DFT results

amorphous In-Zn-O with In:Zn = 1:2, In atom (neighbours O at 2.05, 2.07, 2.08 and 2.30 Å; nearest metal Zn at 2.86 Å; 2.09 Å from the defect) at an O vacancy (charge +1; the missing O was bonded to 2 In and 1 Zn; nearest metals Zn at 1.7 Å, In at 2.1 Å, In at 2.1 Å, Zn at 2.9 Å and Zn at 3.2 Å) / DFT (r2SCAN) (remark: not checked against measurements; a learned potential made the glass; this method's Ga and In couplings were 30 to 70% too small in two measured radicals; the isotropic part lacks core polarization; this form is never the stable one in HSE06) / ¹¹⁵In isotropic hyperfine coupling constant 664 MHz / ¹¹⁵In hyperfine interaction along the principal axis of weakest coupling 619 MHz / second-strongest principal hyperfine coupling to the indium-115 nucleus 621 MHz / largest-magnitude principal value of the ¹¹⁵In hyperfine tensor 754 MHz
amorphous In-Ga-Zn oxide (In:Ga:Zn = 5:1:6), In atom (neighbours O at 2.15, 2.15, 2.17, 2.20, 2.20 and 2.31 Å; nearest metal In at 3.13 Å; 5.35 Å from the defect) at an O vacancy (charge +1; the missing O was bonded to 1 In and 2 Zn; nearest metals Zn at 1.9 Å, Zn at 1.9 Å, In at 2.3 Å, Zn at 2.8 Å and Zn at 3.1 Å) / DFT (r2SCAN) (remark: not checked against measurements; a learned potential made the glass; it may ionize in a larger cell; this method's Ga and In couplings were 30 to 70% too small in two measured radicals; the isotropic part lacks core polarization; this form is never the stable one in HSE06) / ¹¹⁵In isotropic hyperfine coupling constant 110 MHz / ¹¹⁵In hyperfine interaction along the principal axis of weakest coupling 108 MHz / second-strongest principal hyperfine coupling to the indium-115 nucleus 108 MHz / largest-magnitude principal value of the ¹¹⁵In hyperfine tensor 115 MHz
reduced-density amorphous InGaZnO4 (ρ = 4.75 g cm⁻³), In atom (neighbours O at 2.06, 2.11, 2.11, 2.20 and 2.23 Å; nearest metal Ga at 3.02 Å; 2.31 Å from the defect) at an O vacancy (charge +1; the missing O was bonded to 2 In and 1 Ga; nearest metals Ga at 1.7 Å, In at 2.3 Å, In at 2.3 Å, Ga at 3.3 Å and Zn at 3.3 Å) / DFT (r2SCAN) (remark: not checked against measurements; a learned potential made the glass; this method's Ga and In couplings were 30 to 70% too small in two measured radicals; the isotropic part lacks core polarization; this form is never the stable one in HSE06) / ¹¹⁵In isotropic hyperfine coupling constant 269 MHz / ¹¹⁵In hyperfine interaction along the principal axis of weakest coupling 265 MHz / second-strongest principal hyperfine coupling to the indium-115 nucleus 266 MHz / largest-magnitude principal value of the ¹¹⁵In hyperfine tensor 276 MHz
amorphous In-Ga-Zn oxide (In:Ga:Zn = 1:1:2), In atom (neighbours O at 2.05, 2.11, 2.15 and 2.17 Å; nearest metal Ga at 3.38 Å; 2.2 Å from the defect) at an O vacancy (charge +1; the missing O was bonded to 2 In and 1 Ga; nearest metals Ga at 1.8 Å, In at 2.2 Å, In at 2.2 Å, Ga at 3.3 Å and Ga at 3.5 Å) / HSE06 on r²SCAN geometries (remark: not checked against measurements; a learned potential made the glass; it may ionize in a larger cell; this method's Ga and In couplings were 30 to 70% too small in two measured radicals; the isotropic part lacks core polarization; this form is never the stable one in HSE06) / ¹¹⁵In isotropic hyperfine coupling constant 485 MHz / ¹¹⁵In hyperfine interaction along the principal axis of weakest coupling 477 MHz / second-strongest principal hyperfine coupling to the indium-115 nucleus 480 MHz / largest-magnitude principal value of the ¹¹⁵In hyperfine tensor 498 MHz
amorphous indium gallium zinc oxide with an atomic ratio of In:Ga:Zn = 5:1:3, In atom (neighbours O at 2.03, 2.05, 2.14, 2.16 and 2.46 Å; nearest metal Zn at 2.90 Å; 4.42 Å from the defect) at an O vacancy (charge +1; the missing O was bonded to 2 In, 1 Ga and 1 Zn; nearest metals Ga at 1.8 Å, Zn at 2.0 Å, In at 2.5 Å, In at 3.0 Å and Ga at 3.5 Å) / DFT (r2SCAN) (remark: not checked against measurements; a learned potential made the glass; this method's Ga and In couplings were 30 to 70% too small in two measured radicals; the isotropic part lacks core polarization; this form is never the stable one in HSE06) / ¹¹⁵In isotropic hyperfine coupling constant -25.2 MHz / ¹¹⁵In hyperfine interaction along the principal axis of weakest coupling -24.7 MHz / second-strongest principal hyperfine coupling to the indium-115 nucleus -25.3 MHz / largest-magnitude principal value of the ¹¹⁵In hyperfine tensor -25.7 MHz
amorphous indium gallium zinc oxide with an atomic ratio of In:Ga:Zn = 1:2:1, In atom (neighbours O at 2.07, 2.07, 2.13, 2.22, 2.40 and 2.47 Å; nearest metal Ga at 3.11 Å; 4.64 Å from the defect) at an O vacancy (charge +1; the missing O was bonded to 1 In and 2 Ga; nearest metals Ga at 1.6 Å, Ga at 2.8 Å, In at 2.8 Å, In at 2.9 Å and Zn at 3.2 Å) / HSE06 on r²SCAN geometries (remark: not checked against measurements; a learned potential made the glass; this method's Ga and In couplings were 30 to 70% too small in two measured radicals; the isotropic part lacks core polarization; this form is never the stable one in HSE06) / ¹¹⁵In isotropic hyperfine coupling constant 137 MHz / ¹¹⁵In hyperfine interaction along the principal axis of weakest coupling 136 MHz / second-strongest principal hyperfine coupling to the indium-115 nucleus 136 MHz / largest-magnitude principal value of the ¹¹⁵In hyperfine tensor 139 MHz
amorphous indium gallium zinc oxide with an atomic ratio of In:Ga:Zn = 2:1:2, In atom (neighbours O at 2.09, 2.18, 2.20, 2.20 and 2.22 Å; nearest metal Zn at 3.05 Å; 4.85 Å from the defect) at an O vacancy (charge +1; the missing O was bonded to 2 In and 2 Zn; nearest metals Zn at 1.8 Å, Zn at 1.9 Å, In at 2.2 Å, In at 2.6 Å and Ga at 3.3 Å) / DFT (r2SCAN) (remark: not checked against measurements; a learned potential made the glass; it may ionize in a larger cell; this method's Ga and In couplings were 30 to 70% too small in two measured radicals; the isotropic part lacks core polarization; this form is never the stable one in HSE06) / ¹¹⁵In isotropic hyperfine coupling constant 89.2 MHz / ¹¹⁵In hyperfine interaction along the principal axis of weakest coupling 88.4 MHz / second-strongest principal hyperfine coupling to the indium-115 nucleus 88.7 MHz / largest-magnitude principal value of the ¹¹⁵In hyperfine tensor 90.4 MHz
amorphous In-Zn-O with In:Zn = 1:1, In atom (neighbours O at 2.08, 2.10, 2.14, 2.27 and 2.32 Å; nearest metal In at 3.23 Å; 3.03 Å from the defect) at interstitial H (charge 0; as H on metal; nearest metals Zn at 1.7 Å, In at 2.1 Å, Zn at 2.4 Å, Zn at 2.9 Å and In at 3.0 Å) / LAK on r²SCAN geometries (remark: a learned potential made the glass; the structure isn't a minimum in HSE06; the isotropic part lacks core polarization; this form is never the stable one in HSE06) / ¹¹⁵In isotropic hyperfine coupling constant -51.2 MHz / ¹¹⁵In hyperfine interaction along the principal axis of weakest coupling -50.1 MHz / second-strongest principal hyperfine coupling to the indium-115 nucleus -50.5 MHz / largest-magnitude principal value of the ¹¹⁵In hyperfine tensor -53.0 MHz